First-principles data

compound	symmetry	system	functional	remark	result
C	Fd-3m	interstitial F, minimum-energy geometry along the jump path	DFT-PBEsol	the same calculation in r2SCAN missed its lab check	relaxation volume for q = +1, EF at the VBM 10.3 Å3; relaxation volume in charge state +1 with the Fermi level at the conduction band minimum 11.1 Å3
theta-Al2O3	-	substitutional F impurity at the O site neighboring a substitutional N impurity at the O site, energetically preferred configuration in each charge state	DFT (r2SCAN)	not checked against measurements	V_rel (q = 0) 4.2 Å3; strain derivative of the formation energy in charge state 0 under tensile biaxial strain in the (001) plane -94 meV/%; dE_f/dε (uniaxial stress ∥ [100], tensile ε > 0, q = 0) -24 meV/%
diamond cubic Si	Fd-3m	C on Si's site next to interstitial Cr, in its lowest form at each charge	hybrid DFT (HSE06)	the pair may not be bound	relaxation volume for q = +1, EF at the VBM -14.6 Å3; relaxation volume in charge state +1 with the Fermi level at the conduction band minimum -17.4 Å3; biaxial strain coefficient of the defect formation energy ((001) plane, tensile positive), lowest value over all orientations, charge state +1, Fermi energy at the valence-band edge 96 meV/%; upper bound over defect orientations of the formation energy change per unit tensile biaxial strain in the (001) plane, charge +1, Fermi level at VBM 144 meV/%; lowest slope of formation energy vs. tensile strain among defect orientations, uniaxial stress along [110], charge +1, Fermi level at the valence band maximum 45 meV/%; max. dE_f/dε over orientations (uniaxial stress ∥ [110], tensile ε > 0, q = +1, EF = E_VBM) 82 meV/%
rhombohedral LaAlO3	R-3c	interstitial H next to interstitial H, in its lowest form at each charge	hybrid DFT (HSE06)	rough, as the host's stress is far from linear; not checked against measurements	V_rel (q = 0) 7.9 Å3; strain derivative of the formation energy in charge state 0 under tensile biaxial strain in the (001) plane -64 meV/%; rate of change of the formation energy with uniaxial-stress tensile strain along [100], q = 0, lowest value over orientations -95 meV/%; strain derivative of the defect formation energy for uniaxial stress along [100] (tensile strain positive), charge state 0, maximum over defect orientations 46 meV/%
zinc blende InP	F-43m	interstitial H, minimum-energy geometry along the jump path	hybrid DFT (HSE06)	the same calculation in r2SCAN missed its lab check	relaxation volume for q = +1, EF at the VBM 14.3 Å3; relaxation volume in charge state +1 with the Fermi level at the conduction band minimum 28.5 Å3
3C-CSi	-	C-on-Si antisite defect neighboring interstitial H, energetically preferred configuration in each charge state	DFT (r2SCAN)	not checked against measurements	V_rel (q = 0) -3.0 Å3; strain derivative of the formation energy in charge state 0 under tensile biaxial strain in the (001) plane 57 meV/%; rate of change of the formation energy with uniaxial-stress tensile strain along [110], q = 0, lowest value over orientations -53 meV/%; strain derivative of the defect formation energy for uniaxial stress along [110] (tensile strain positive), charge state 0, maximum over defect orientations 114 meV/%
theta-Al2Cu	-	substitutional Si impurity at the Cu site	RPBE	not checked against measurements	trace of the relaxation volume tensor 3.6 Å3; slope of the defect formation energy versus biaxial strain in the (001) plane (tensile positive) -3 meV/%; dE_f/dε (uniaxial stress ∥ [100], tensile ε > 0) -1 meV/%
B2 AlRu	-	substitutional Ir impurity at the Ru site	DFT (r2SCAN)	not checked against measurements	trace of the relaxation volume tensor 0.1 Å3; slope of the defect formation energy versus biaxial strain in the (001) plane (tensile positive) -1 meV/%; dE_f/dε (uniaxial stress ∥ [100], tensile ε > 0) 0 meV/%
ZrSi2	Cmcm	Zr vacancy	DFT (r2SCAN)	-	defect relaxation volume (96-site supercell) -7.3 Å3
monoclinic HfO2	P2_1/c	substitutional Cr impurity at the Hf site, energetically preferred configuration in each charge state	DFT (r2SCAN)	not checked against measurements	relaxation volume for q = -1, EF at the VBM -1.4 Å3; relaxation volume in charge state -1 with the Fermi level at the conduction band minimum -2.3 Å3
CaF2-type NiSi2	-	substitutional Ag impurity at the Ni site	DFT-PBEsol	not checked against measurements	trace of the relaxation volume tensor 14.3 Å3; slope of the defect formation energy versus biaxial strain in the (001) plane (tensile positive) -82 meV/%; dE_f/dε (uniaxial stress ∥ [100], tensile ε > 0) -24 meV/%
MnP-type NiSi	Pnma	substitutional Ga impurity at the Ni site	DFT-PBEsol	not checked against measurements	trace of the relaxation volume tensor 7.2 Å3; slope of the defect formation energy versus biaxial strain in the (001) plane (tensile positive) -149 meV/%; dE_f/dε (uniaxial stress ∥ [100], tensile ε > 0) -4 meV/%
zincite (OZn)	-	substitutional F impurity at the O site neighboring a substitutional N impurity at the O site, energetically preferred configuration in each charge state	DFT (r2SCAN)	not checked against measurements	V_rel (q = 0) 5.0 Å3; strain derivative of the formation energy in charge state 0 under tensile biaxial strain in the (001) plane -51 meV/%; rate of change of the formation energy with uniaxial-stress tensile strain along [100], q = 0, lowest value over orientations -15 meV/%; strain derivative of the defect formation energy for uniaxial stress along [100] (tensile strain positive), charge state 0, maximum over defect orientations -11 meV/%
anatase O2Ti	I4_1/amd	interstitial C, minimum-energy geometry along the jump path	DFT (r2SCAN)	not checked against measurements	relaxation volume for q = +4, EF at the VBM 15.2 Å3; relaxation volume in charge state +4 with the Fermi level at the conduction band minimum 13.0 Å3
2H-AlN	-	substitutional Cd impurity at the Al site, energetically preferred configuration in each charge state	DFT (r2SCAN)	not checked against measurements	relaxation volume for q = -1, EF at the VBM 10.4 Å3; relaxation volume in charge state -1 with the Fermi level at the conduction band minimum 3.6 Å3; slope of defect formation energy vs. (001) biaxial tensile strain, charge state -1, Fermi level at VBM -300 meV/%; strain derivative of the defect formation energy under uniaxial tension along [100], charge state -1, Fermi level at the VBM -107 meV/%
bixbyite In2O3	Ia-3	substitutional Y impurity at the In site, energetically preferred configuration in each charge state	DD-r²SCAN	not checked against measurements	relaxation volume for q = +1, EF at the VBM 7.0 Å3; relaxation volume in charge state +1 with the Fermi level at the conduction band minimum 12.7 Å3
alpha-GaN	-	substitutional La impurity at the Ga site neighboring a Ga vacancy, minimum-energy geometry along the jump path	DFT (r2SCAN)	a rival form or path lies close; not checked against measurements	relaxation volume for q = -3, EF at the VBM 16.7 Å3; relaxation volume in charge state -3 with the Fermi level at the conduction band minimum -0.4 Å3
Al3Ni5	Cmmm	Al-on-Ni antisite defect, Wyckoff 4h Ni site, lattice parameter a smaller than b	DFT (r2SCAN)	-	defect relaxation volume (192-site supercell) 6.3 Å3; d_min(defect–Ni) 2.47 Å; distance of the Al defect atom from the centre of its site 0.15 Å
3C-Ag	-	interstitial H, minimum-energy geometry along the jump path	DFT-PBEsol	a rival form or path lies close; this method missed its lab check	trace of the relaxation volume tensor 2.8 Å3
sinoite (N2OSi2)	-	substitutional P impurity at the Si site, energetically preferred configuration in each charge state	DFT (r2SCAN)	not checked against measurements	relaxation volume for q = -1, EF at the VBM 8.2 Å3; relaxation volume in charge state -1 with the Fermi level at the conduction band minimum -2.5 Å3; slope of defect formation energy vs. (001) biaxial tensile strain, charge state -1, Fermi level at VBM -158 meV/%; strain derivative of the defect formation energy under uniaxial tension along [100], charge state -1, Fermi level at the VBM -27 meV/%
low quartz (O2Si)	-	interstitial Fe, minimum-energy geometry along the jump path	DFT (r2SCAN)	not checked against measurements	relaxation volume for q = +1, EF at the VBM 11.6 Å3; relaxation volume in charge state +1 with the Fermi level at the conduction band minimum 26.5 Å3
monoclinic O2Zr	P2_1/c	substitutional F impurity at the O site neighboring an O vacancy, minimum-energy geometry along the jump path	hybrid DFT (HSE06)	the pair may not be bound; a rival form or path lies close; not checked against measurements	relaxation volume for q = +3, EF at the VBM 1.1 Å3; relaxation volume in charge state +3 with the Fermi level at the conduction band minimum -0.6 Å3
β-Ga2O3	-	interstitial Al, minimum-energy geometry along the jump path	DFT (r2SCAN)	a rival form or path lies close; not checked against measurements	relaxation volume for q = +3, EF at the VBM 12.1 Å3; relaxation volume in charge state +3 with the Fermi level at the conduction band minimum 33.8 Å3
rutile GeO2	-	substitutional Y impurity at the Ge site, energetically preferred configuration in each charge state	DD-r²SCAN	not checked against measurements	relaxation volume for q = -1, EF at the VBM 16.4 Å3; relaxation volume in charge state -1 with the Fermi level at the conduction band minimum 8.0 Å3; slope of defect formation energy vs. (001) biaxial tensile strain, charge state -1, Fermi level at VBM -298 meV/%; strain derivative of the defect formation energy under uniaxial tension along [100], charge state -1, Fermi level at the VBM -78 meV/%